Calculated properties

1. cubic Hf₂MoPt (Fm3̄m): sX-LDA calculated electronic band gap 0.00 eV
2. HfCuSn (P4/nmm): r²SCAN+SOC calculated electronic band gap 0.00 eV
3. L10 FePt (P4/mmm): DFT (PBEsol) calculated electronic band gap 0.00 eV
4. rhombohedral HgIn₄Sb₄S (R3m), -1% uniaxial strain along [1-100]: DFT (PBEsol) calculated electronic band gap 0.00 eV
5. MnCoAl4 (P4/mmm): HSE06 hybrid DFT calculated electronic band gap 0.00 eV
6. tetragonal TlInSeCl₆ (I4̄): evGW@r²SCAN calculated electronic band gap 4.18 eV
7. tetragonal NaZnAsO₄ (I4̄), +2% uniaxial strain along [100], other dimensions held: DFT (PBEsol) calculated electronic band gap 2.94 eV
8. ZrGeO4 (I41/a), -1.6% biaxial strain in the (100) plane: HSE06 hybrid DFT calculated electronic band gap 5.82 eV